LiTiFePt(110) [F-43m], 6.2 Å film by r2SCAN+rVV10 (remark: doubtful) → net magnetization 0.4 μB/atom